a mean-field microkinetic model on rev-vdW-DF2 (worse than guessing on published processes) predicts that thermal ALD of W on W(110) from WH2Cp2, then H2 (doses: 10 Pa for 2 s then 100 Pa for 10 s, with 5 s purges) (remark: this model missed its lab check; the precursor already loosens a ligand as it lands; the model has no sink for the precursor's carbon, so any that stays limits growth; no growth of W, with solid WC favoured; that may be false, as this functional puts deposition too far uphill) has a net W loading per cycle at T = 300 °C of 0.00 atoms/nm² and a net W loading per cycle at T = 400 °C of 0.00 atoms/nm².
PBEsol gives carbon diffusion along the CSL heterointerface of Mo(110) and Ru(0001) (15:16 coincidence cell, rotation angle 24.7°, Ru strained by 3% and 0.9%) (remark: the same calculation in r2SCAN missed its lab check; an idealized interface) a relative energy of substitutional C, referenced to the most stable C state there of 1.45 eV and an energy of C in the interstitial position above its ground-state configuration there of 0.00 eV.